Calculated properties

- Y2In3BN6 [Cm, monoclinic]: GGA-PBEsol average electron effective mass 0.22 m_0
- YAlN2 [P4/mmm, tetragonal]: GGA-PBEsol average electron effective mass 0.10 m_0
- ordered WS0.25Se1.75 [P3m1, trigonal]: GFN1-xTB (tight binding) average electron effective mass 0.69 m_0
- Li8PbO6 [R-3], +1.6% uniaxial strain along [0001], other dimensions held: GGA-PBE average electron effective mass 0.65 m_0
- PbZrO3 (lead(II) zirconate) [Pm-3m, cubic], using the PbTiO3 cell parameters: GGA-PBE average electron effective mass 0.26 m_0
- GeHfO4 [Cmmm, orthorhombic]: WC average electron effective mass 0.34 m_0
- TiSi3O8 [R3m, rhombohedral], -1.5% [1-100] uniaxial strain: GGA-PBEsol (remark: doubtful) average electron effective mass 5.36 m_0
- Al2ZrO5 [Cmcm, orthorhombic], biaxial ε_∥ = +2%, (001) plane: r²SCAN average electron effective mass 1.47 m_0
- CsPbI3 [Pm-3m]: GGA-PBEsol average electron effective mass 0.15 m_0
- ordered Cd0.8Zn0.2Se [I-4m2, tetragonal], +1.6% [001] uniaxial strain: mBJ average electron effective mass 0.17 m_0
- Nb2O5 (diniobium pentoxide) [P2/m, monoclinic], -2% [010] uniaxial strain: GGA-PBE average electron effective mass 0.75 m_0 [measured: unstrained Nb2O5 (phase not stated): electron mass 3 m_e (density-of-states)]
- ordered ZnS0.5Se0.5 [P3m1, trigonal]: WC average electron effective mass 0.12 m_0
- rhombohedral barium metatitanate, biaxial ε_∥ = +2.4%, (0001) plane: vdW-DF-cx average electron effective mass 1.83 m_0 [measured: unstrained BaTiO3 (phase not stated): electron mass 10 m_e (smallest effective mass, slightly oxygen-deficient)]
- MgZnSc4O8 [F-43m], on the lattice of MgZnIn4O8: mBJ average electron effective mass 1.29 m_0
- K3Sb2Cl9 [P321, trigonal], biaxial ε_∥ = +3%, (0001) plane: optB88-vdW average electron effective mass 0.95 m_0
- Pb2NiWO6 (lead nickel tungstate) [Fm-3m, cubic], +1% [001] uniaxial strain: r²SCAN average electron effective mass 2.15 m_0